LAK on r²SCAN geometries run on a-InGaZnO₄ (cooling rate 270 K/ps), Ga atom (bonded to 4 O; to 5 O without the defect; 2.21 Å from the defect) at an O vacancy (charge +2; the missing O was bonded to 1 In, 1 Ga and 2 Zn; nearest metals Ga at 2.2 Å, In at 2.4 Å, Zn at 2.7 Å, Zn at 2.9 Å and Ga at 3.3 Å) (remark: such values missed their lab check; a learned potential made the glass) finished: quadrupole coupling C_Q of ⁷¹Ga = 17.2 MHz
r²SCAN+rVV10 run on NH₂-terminated α-cristobalite SiO₂(101) (4.9 NH₂/nm²), band of the bend of NH bonded to Hf and Si (one mode per cell) at the reacting site after the step N-H* + HfCl4 → N-HfCl3* + HCl, lateral cell size 1.6 nm² (remark: such values missed their lab check in r2SCAN+rVV10; one of several forms of this termination; the product may have lower forms) finished: harmonic wavenumber = 1121 cm-1